{"formula": "Pb2Si2GeC3", "sg": "Fmm2", "xc": "PBEsol", "remark": "doubtful: the cell and its end members may not have kept one structure", "formation energy referenced to the P-4m2 phases of PbSiGe2 and PbSiC2 [meV per atom]": 147.7}
{"formula": "PbSiGeC", "sg": "I2_12_12_1", "xc": "rSCAN", "remark": "doubtful: it includes the strain energy of another functional's geometry", "formation energy referenced to the P-4m2 phases of PbSiGe2 and PbSiC2 [meV per atom]": 130.8}